First-principles data

Ge(111) with a monolayer of H (one on each outermost Ge atom), etch step (*Ge)SiI3 → *GeI + SiI2(g) (SiI2 leaving), 1.25 nm² cell | r²SCAN+rVV10 (remark: this method missed its lab check on desorption) | rxn energy (to sep. products): 1.75 eV | desorption energy of the gas-phase product: 0.66 eV
clean Au(111) single-crystal surface, ordered monolayer of the carboxylic acid C12H25NO2 (R-COOH → RCOO* + ½ H2, R = 11-aminoundecyl), 5.49 molecules per nm², 2 per cell | BEEF-vdW on rev-vdW-DF2 geometries (remark: this kind of calculation missed its lab check; such changes were mostly too negative; without the herringbone reconstruction) | WF shift vs. uncoated substrate: -1.22 eV
a single Cl adatom on bare GaAs(110) | r²SCAN+rVV10 (remark: not checked against measurements) | E_ads (vs. isolated atom, negative = bound): -2.604 eV
Rh(100) with adsorbed CH2CO | rev-vdW-DF2 (remark: this method missed its lab check on binding energies) | ΔG of adsorption at 200 °C and a pressure of 10 Pa, harmonic adsorbate model: -0.88 eV | ΔG of adsorption at 300 °C and a pressure of 10 Pa, harmonic adsorbate model: -0.60 eV | ΔG of adsorption at 400 °C and a pressure of 10 Pa, harmonic adsorbate model: -0.32 eV
Nb adatom at a close-packed Ir(100) step | transition-state theory on RPBE with r²SCAN+rVV10's prefactor (remark: the same calculation in r2SCAN+rVV10 missed its lab check on barriers; the prefactor is assumed, and may be tenfold off) | exchange-mediated step-descent rate per path, 25 °C: 1e-07 s⁻¹ | exchange-mediated step-descent rate per path, 100 °C: 0.00083 s⁻¹ | exchange-mediated step-descent rate per path, 250 °C: 23 s⁻¹ | exchange-mediated step-descent rate per path, 400 °C: 6900 s⁻¹
CH3NH2* on Al-terminated D0₂₃ (tI16) ZrAl3(110) | RPBE//rev-vdW-DF2 (remark: the same calculation in rev-vdW-DF2 missed its lab check on binding energies) | ΔG of adsorption at 200 °C and a pressure of 10 Pa, harmonic adsorbate model: 0.58 eV | ΔG of adsorption at 300 °C and a pressure of 10 Pa, harmonic adsorbate model: 0.82 eV | ΔG of adsorption at 400 °C and a pressure of 10 Pa, harmonic adsorbate model: 1.06 eV
amorphous In-Ga-Zn-O (In:Ga:Zn = 2:1:1), Zn atom (bonded to 4 O at 1.95 to 2.05 Å), defect-free, quenched sample 8 | LAK on r²SCAN geometries (remark: such values missed their lab check; a learned potential made the glass) | C_Q(⁶⁷Zn): 22.2 MHz
bilayer of GaSe-type Ga2SSe (Se-Ga-Ga-S from the bottom) on SnS2 in AbC BaaB stacking, sites lettered from the bottom, anions in capitals, strained to a common lattice | r²SCAN+rVV10 (remark: not checked against measurements) | energy relative to AbC AccA stacking: 6.61 meV per unit cell | vertical distance between the nearest atomic planes of adjacent layers: 3.224 Å | electrostatic potential step Δφ across the slab (vacuum above minus below): -198.6 mV | rigid-layer shear mode frequency: 14.9 cm^-1 | interlayer breathing mode of rigid layers: 28.5 cm^-1 | areal density of electrons transferred from the bottom to the top layer: -0.77 ×10¹² cm⁻²
amorphous In-Ga-Zn-O (In:Ga:Zn = 5:1:6), O atom (bonded to 1 In and 2 Zn; 3.06 Å from the defect) at an O vacancy with one H 2.7 Å away (charge -1; as H on metal; the missing O was bonded to 1 In, 1 Ga and 1 Zn; the metals nearest to the vacant site are Ga at 1.6 Å, Zn at 1.7 Å, In at 2.3 Å, Zn at 3.2 Å and Zn at 3.7 Å) | r2SCAN (remark: not checked against measurements; a learned potential made the glass; it may ionize in a larger cell; metals trap two of the electrons, and in HSE06 such forms are almost never as stable as charge +1; without the cell's charged background, about 0.2 eV higher per unit of positive charge; with the core hole its sign may differ) | initial-state O 1s binding energy relative to the average for oxygen in the defect-free film: -0.04 eV | initial-state contribution to the O 1s binding energy shift, referenced to the same atom with no defect present: -0.10 eV
amorphous In-Ga-Zn-O (In:Ga:Zn = 2:1:3), In atom (bonded to 6 O; 3.78 Å from the defect) at an O vacancy holding one H (charge -1; as H on metal; the missing O was bonded to 2 In and 1 Ga; nearest metals Ga at 2.0 Å, In at 2.4 Å, In at 2.4 Å, Zn at 3.1 Å and Ga at 3.1 Å) | r2SCAN (remark: such values missed their lab check, which had only other elements; a learned potential made the glass; it may ionize in a larger cell; metals trap two of the electrons, and in HSE06 such forms are almost never as stable as charge +1; includes a lasting rearrangement of the glass) | indium-115 quadrupolar coupling C_Q: 174 MHz | quadrupolar asymmetry: 0.81
W(NtBu)2(NMe2)2 adsorbed on amorphous Al2O3 with 7.2 F per nm², coverage 0.45 per nm², intact | r²SCAN+rVV10 (remark: one small patch, and a learned potential made the glass; the surface is metastable, as it has a lower form) | substrate deformation energy E_def,sub: 1.59 eV | energy cost of distorting the adsorbate from its free geometry to its adsorbed geometry: 0.96 eV | interaction energy of the strained adsorbate and surface in the distortion/interaction analysis: -4.88 eV | non-local van der Waals contribution to the adsorption energy: -0.89 eV
uncovered (111) face of copper, surface Cu atom (bonded to 9 Cu, and to Pt of the adsorbate; 0.1 Å above the adsorbate-free surface's top heavy atom; one of 3 alike) beside the adsorbed product of the step Pt(MeCp)Me3 → Pt(MeCp)Me2* + Me*, coverage 1.14 per nm² | r²SCAN ΔSCF on r²SCAN+rVV10 geometries (remark: its lab check passed, but had no case like this; the product may have lower forms) | Cu 2p3/2 binding energy (referenced to the Fermi level, calibrated to one measured line): 932.50 eV | Cu 2p3/2 core-level shift with respect to the substrate line: -0.31 eV | Cu 2p3/2 BE shift from the substrate line (initial-state part only): -0.36 eV | final-state term of ΔE_B(Cu 2p3/2) relative to the substrate peak: 0.05 eV
elementary step SiH3CH3* → SiH2CH3* + H* on Si-terminated MoSi2(10-11) (hexagonal phase) | optB88-vdW//rev-vdW-DF2 (remark: not checked against measurements) | Δ_rE for separately adsorbed species: -0.87 eV
GaAl3P4 in P-43m, Ba incorporated on the Ga sublattice, an ordered alloy | r2SCAN | closest barium–phosphorus distance, charge state 0: 2.86 Å | magnitude of the Ba displacement from its lattice site for defect charge 0: 0.68 Å | closest barium–phosphorus distance, charge state -1: 2.90 Å | magnitude of the Ba displacement from its lattice site for defect charge -1: 0.39 Å
zinc monoxide, Cu-N pair (Cu_Zn–N_O), charge -1, spin 1/2, about C3v symmetry, nucleus: Cu with 1 N at 1.87 Å and 3 O at 2.04 Å, part of the defect and with the most spin | r²SCAN on HSE06 geometries | atomic spin population (Voronoi partitioning): 0.597 electrons
the reaction Mo(CH2CHCH2)Cp(CO)2* → Mo(CH2CHCH2)Cp(CO)* + CO* on Mo(111) | harmonic transition-state theory on optB88-vdW//rev-vdW-DF2 (remark: the same calculation in rev-vdW-DF2 missed its lab check on barriers) | log10 of the rate constant of the forward reaction in s⁻¹ at 200 °C: 8.2 | log10 of the rate constant of the forward reaction in s⁻¹ at 300 °C: 9.1 | log10 of the rate constant of the forward reaction in s⁻¹ at 400 °C: 9.7 | log10 γ at 300 °C, γ = reaction probability per gas-surface collision: 0.0
GaSb (space group F-43m) doped with Si to 1.1×10²¹ cm⁻³ (6.25% substitution of Sb), periodic array of neutral dopants, at the undoped r2SCAN+rVV10 lattice, no spin-orbit coupling | r2SCAN (remark: not checked against measurements) | energy shift of the top of the valence band on doping, with the cores of the host atoms lined up: 0.080 eV | fraction of spectral weight preserved at the valence band edge: 99 % | Si contribution to the valence band maximum: 2.6 % | E_C(doped) − E_C(undoped) with the host cores aligned: 0.085 eV | Bloch character retained by the conduction band edge: 99 % | proportion of the CBM wavefunction residing on Si: 2.5 %
single Pd adatom on the Re(0001) surface | PBEsol (remark: the same calculation in r2SCAN+rVV10 missed its lab check on barriers) | ΔE_hop, easy direction: 0.381 eV
inward diffusive transport of O at the mixed Si–Ti termination of Ti5Si3(0001), 2.1 O atoms/nm², from its most stable site on the surface to that up to 2.15 Å deep | rev-vdW-DF2 + harmonic transition-state theory (remark: not checked against measurements) | log₁₀(k/s⁻¹) at 200 °C: 0.8 | log₁₀(k/s⁻¹) at 300 °C: 2.9 | log₁₀(k/s⁻¹) at 400 °C: 4.4
rutile tin(IV) oxide in P4_2/mnm, Mo incorporated on the Sn sublattice, charge +1, spin 1/2, about D2h symmetry, nucleus: O with 1 Mo at 1.95 Å and 2 Sn at 2.15 Å, 1.95 Å from the atom with the most spin, mean of 2 alike | r²SCAN on HSE06 geometries (remark: in a test radical the isotropic part was over 25% off the all-electron value) | isotropic ¹⁷O hyperfine constant A_iso: 2.67 MHz | A_dip(¹⁷O) (A∥ = A_iso + 2A_dip): 1.51 MHz
molybdenite (moly disulfide) in P6_3/mmc, Se-Se pair (Se_S–Se_S), 2H polytype, at the measured lattice, charge 0, atom: Se with 3 Mo at 2.51 Å and 6 S at 3.19 Å, part of the defect | r2SCAN | ground-state q_Bader(Se): -0.42 e
amorphous In-Ga-Zn-O (In:Ga:Zn = 2:3:1), O atom (bonded to 2 In and 1 Ga; 3.26 Å from the defect) at an O vacancy holding one H (charge +1; as H on metal; the missing O was bonded to 3 In and 1 Ga; nearest metals In at 2.3 Å, In at 2.4 Å, Ga at 2.4 Å, In at 2.5 Å and Ga at 2.8 Å) | LAK on r²SCAN geometries (remark: such values missed their lab check; a learned potential made the glass) | C_Q(¹⁷O): 4.75 MHz
antiferrodistortive strontium titanium trioxide, Ru incorporated on the Ti sublattice, charge -1, spin 1/2, about C4h symmetry, nucleus: Ru with 6 O at 1.99 to 2.03 Å, part of the defect and with the most spin | HSE06 (remark: not checked against measurements; some of the distortion may be the host's own) | ¹⁰¹Ru nuclear quadrupole coupling constant e²qQ/h: -172 MHz | η_EFG: 0.00
4H-SiC in P63mc, Cu on C's site, 4H polytype, quasi-cubic (k) C site, neutral, 3 unpaired electrons | r²SCAN + T-matrix (remark: not checked against measurements; leaves out scattering by the defect's spin or reorientation) | minimum resonant phonon-scattering frequency, sharp or broad, from the phase shifts δ(ω): 4.2 THz